Computed values

| Compound | Space group | Method | Result |
|---|---|---|---|
| Sr-Pd-Ag-In compound Sr2PdAg3In4 | No. 115 | DFT-r2SCAN | electrons per atom (filled shells, Pd 4d) 9.4; band centre from the Fermi level (filled shells, Pd 4d) -2.85 eV; electrons per atom (filled shells, Ag 4d) 9.8; band centre from the Fermi level (filled shells, Ag 4d) -5.15 eV; electrons per atom (filled shells, In 5s) 1.4; band centre from the Fermi level (filled shells, In 5s) -5.51 eV |
| Cs1 O8 P1 Sb2 | No. 12 | DFT-r2SCAN | electrons per atom (filled shells, Cs 5p) 6.0; band centre from the valence band top (filled shells, Cs 5p) -5.73 eV; electrons per atom (filled shells, Sb 5s) 0.7; band centre from the valence band top (filled shells, Sb 5s) -8.37 eV; electrons per atom (filled shells, Sb 5p) 1.1; band centre from the valence band top (filled shells, Sb 5p) -4.99 eV |
| Co3TeO8 | P63mc | r2SCAN+U | electrons per atom (filled shells, O 2p) 4.9; band centre from the valence band top (filled shells, O 2p) -3.38 eV |
| Mg6Zn5Ga | Cmmm | DFT-r2SCAN | electrons per atom (filled shells, Zn 3d) 10; band centre from the Fermi level (filled shells, Zn 3d) -7.71 eV; electrons per atom (filled shells, Ga 4s) 1.7; band centre from the Fermi level (filled shells, Ga 4s) -6.42 eV; electrons per atom (filled shells, Ga 4p) 3.6; band centre from the Fermi level (filled shells, Ga 4p) -2.95 eV |
| Rb2BiPuTe4 (rubidium bismuth plutonium telluride) | No. 10 | r2SCAN+rVV10 | electrons per atom (filled shells, Rb 4p) 6.0; band centre from the valence band top (filled shells, Rb 4p) -11.51 eV; electrons per atom (filled shells, Bi 6s) 2.0; band centre from the valence band top (filled shells, Bi 6s) -10.77 eV; electrons per atom (filled shells, Bi 6p) 2.4; electrons per atom (filled shells, Pu 6d) 2.1 |
| Cs2 S2 Se1 V1 | No. 12 | r2SCAN+rVV10 | electrons per atom (filled shells, Cs 5p) 6.0; band centre from the valence band top (filled shells, Cs 5p) -8.64 eV; electrons per atom (filled shells, V 3d) 3.8; band centre from the valence band top (filled shells, V 3d) -2.49 eV; electrons per atom (filled shells, Se 4p) 4.9; band centre from the valence band top (filled shells, Se 4p) -2.07 eV |
| Sc-Mn-Sn compound Sc2MnSn2 | No. 12 | DFT-r2SCAN | electrons per atom (filled shells, Sn 5p) 3.3; band centre from the Fermi level (filled shells, Sn 5p) -2.99 eV |
| Fr2LuAgF6 (francium lutetium silver fluoride) | No. 225 | DFT-r2SCAN | electrons per atom (filled shells, F 2p) 5.7; band centre from the valence band top (filled shells, F 2p) -3.31 eV |
| SrO2 (strontium oxide) | No. 15 | DFT-r2SCAN | electrons per atom (filled shells, O 2p) 4.7; band centre from the valence band top (filled shells, O 2p) -2.83 eV |
| La-Rh-Ga compound La3RhGa | No. 12 | DFT-r2SCAN | electrons per atom (filled shells, Ga 4s) 1.2; band centre from the Fermi level (filled shells, Ga 4s) -5.72 eV; electrons per atom (filled shells, Ga 4p) 2.1; band centre from the Fermi level (filled shells, Ga 4p) -1.16 eV |
| LiSrAlF6 | P-31c | DFT-r2SCAN | electrons per atom (filled shells, Al 3p) 0.5; band centre from the valence band top (filled shells, Al 3p) -2.60 eV; electrons per atom (filled shells, F 2p) 5.7; band centre from the valence band top (filled shells, F 2p) -1.27 eV |
| GaTaO4 (gallium tantalum oxide) | No. 65 | DFT-r2SCAN | electrons per atom (filled shells, O 2p) 4.9; band centre from the valence band top (filled shells, O 2p) -2.80 eV |
| Hf2Te3 (hafnium telluride) | No. 148 | r2SCAN+rVV10 | electrons per atom (filled shells, Hf 5d) 3.1; band centre from the Fermi level (filled shells, Hf 5d) -3.21 eV; electrons per atom (filled shells, Te 5s) 1.7; band centre from the Fermi level (filled shells, Te 5s) -12.25 eV; electrons per atom (filled shells, Te 5p) 4.4; band centre from the Fermi level (filled shells, Te 5p) -3.91 eV |
| CsLiI2 (cesium lithium iodide) | No. 36 | r2SCAN+rVV10 | electrons per atom (filled shells, Cs 5p) 6.0; band centre from the valence band top (filled shells, Cs 5p) -7.36 eV; electrons per atom (filled shells, I 5p) 5.7; band centre from the valence band top (filled shells, I 5p) -0.96 eV |
| SrPtSnGe2 | I4mm | DFT-r2SCAN | electrons per atom (filled shells, Pt 5d) 9.0; band centre from the Fermi level (filled shells, Pt 5d) -3.90 eV; electrons per atom (filled shells, Sn 5s) 1.5; band centre from the Fermi level (filled shells, Sn 5s) -7.56 eV; electrons per atom (filled shells, Sn 5p) 2.9; band centre from the Fermi level (filled shells, Sn 5p) -3.27 eV |
| Cs-Au-Sn compound Cs3AuSn4 | No. 59 | DFT-r2SCAN | electrons per atom (filled shells, Cs 5p) 6.0; band centre from the valence band top (filled shells, Cs 5p) -9.61 eV; electrons per atom (filled shells, Au 5d) 9.7; band centre from the valence band top (filled shells, Au 5d) -3.83 eV; electrons per atom (filled shells, Sn 5s) 1.6; band centre from the valence band top (filled shells, Sn 5s) -6.09 eV |
| cubic NiP2 | Pa-3 | DFT-r2SCAN | electrons per atom (filled shells, Ni 3d) 8.7; band centre from the Fermi level (filled shells, Ni 3d) -3.18 eV; electrons per atom (filled shells, P 3p) 3.5; band centre from the Fermi level (filled shells, P 3p) -4.13 eV |
| C6H6Cl2KNO3S | P21/c | r2SCAN+rVV10 | electrons per atom (filled shells, K 3p) 6.0; band centre from the valence band top (filled shells, K 3p) -11.63 eV; electrons per atom (filled shells, C 2p) 2.8; band centre from the valence band top (filled shells, C 2p) -4.81 eV; electrons per atom (filled shells, O 2p) 4.9; band centre from the valence band top (filled shells, O 2p) -3.62 eV |
| Ge1 La2 Sb1 | No. 63 | r2SCAN+rVV10 | electrons per atom (filled shells, La 5d) 2.1; electrons per atom (filled shells, La 4f) 0.1; band centre from the Fermi level (filled shells, La 4f) -1.64 eV; electrons per atom (filled shells, Ge 4s) 1.4; band centre from the Fermi level (filled shells, Ge 4s) -8.13 eV; electrons per atom (filled shells, Ge 4p) 2.8 |
| La4PdAu3 | Pmm2 | DFT-r2SCAN | electrons per atom (filled shells, La 5d) 2.2; band centre from the Fermi level (filled shells, La 5d) -2.14 eV; electrons per atom (filled shells, La 4f) 0.2; band centre from the Fermi level (filled shells, La 4f) -2.18 eV; electrons per atom (filled shells, Pd 4d) 9.2; band centre from the Fermi level (filled shells, Pd 4d) -3.18 eV |
| Zr-Pd-Al compound Zr3Pd2Al7 | No. 166 | DFT-r2SCAN | electrons per atom (filled shells, Zr 4d) 3.1; band centre from the Fermi level (filled shells, Zr 4d) -1.70 eV; electrons per atom (filled shells, Pd 4d) 9.3; band centre from the Fermi level (filled shells, Pd 4d) -4.06 eV; electrons per atom (filled shells, Al 3p) 2.3; band centre from the Fermi level (filled shells, Al 3p) -3.55 eV |
| Nb3MnGa2C2 | P3m1 | DFT-r2SCAN | electrons per atom (filled shells, Nb 4d) 4.1; band centre from the Fermi level (filled shells, Nb 4d) -3.34 eV; electrons per atom (filled shells, Mn 3d) 5.6; band centre from the Fermi level (filled shells, Mn 3d) -3.14 eV; electrons per atom (filled shells, Ga 4s) 1.2; band centre from the Fermi level (filled shells, Ga 4s) -6.56 eV |
| La2Pt3ZnGe4 (lanthanum platinum zinc germanide) | No. 115 | DFT-r2SCAN | electrons per atom (filled shells, La 5d) 2.2; band centre from the Fermi level (filled shells, La 5d) -2.74 eV; electrons per atom (filled shells, La 4f) 0.2; band centre from the Fermi level (filled shells, La 4f) -1.92 eV; electrons per atom (filled shells, Pt 5d) 8.9; band centre from the Fermi level (filled shells, Pt 5d) -3.89 eV |
| TiVRhAl | F-43m | DFT-r2SCAN | electrons per atom (filled shells, Al 3p) 2.6; band centre from the valence band top (filled shells, Al 3p) -3.14 eV |